{"formula": "Ba2Al3Si", "sg": "Pmm2", "xc": "r2SCAN", "volume [Å³ per atom]": 30}